HfZrO4 [Pc], Y on Hf's site next to interstitial H, polar orthorhombic phase, Hf and Zr in alternate (001) planes, charge -1, spin 1/2, about C1 symmetry, nucleus: Zr with 7 O at 2.10 to 2.30 Å and 1 H at 2.57 Å, with the most spin by DD-PBE0 on HSE06 geometries (remark: this charge is never the stable one) → net spin on the atom (in its Voronoi cell) 0.329 electrons